{"formula": "HCl adsorbed on β-Si3N4(0001) with 6.0 F and 6.0 NH per nm²", "case": "coverage 0.67 per nm², intact", "xc": "r2SCAN+rVV10", "shortest H···F hydrogen-bond distance (adsorbate Cl-H donor) [Å]": 1.92, "largest-magnitude change in Cl-H bond length on adsorption (signed) [Å]": 0.008}
{"formula": "HCl(ads) on a-SiO2, Si-CH3 site density 4.1 /nm²", "case": "undissociated, 0.69 molecules/nm²", "xc": "r2SCAN+rVV10", "remark": "one small patch, and a learned potential made the glass", "shortest H···O hydrogen-bond distance (adsorbate Cl-H donor) [Å]": 1.95, "largest-magnitude change in Cl-H bond length on adsorption (signed) [Å]": 0.020}